* RbSr2ReO6 [No. 2]: r2SCAN formation energy -2.45 eV per atom
* PtBrCl [No. 31]: r²SCAN+rVV10 formation energy -0.38 eV per atom